Compound  Case  Theory  Length of the new Si-H bond in the product [Å]
H-terminated Si(100)-(2×1), one H per dimer atom  etch step (*Si)Si(OH)3 + HF(g) → *SiH + SiF(OH)3(g) (HF breaking the last Si-Si back bond; once the site has reacted with 2 H2O), A = 1.18 nm² per surface cell  r2SCAN+rVV10  1.48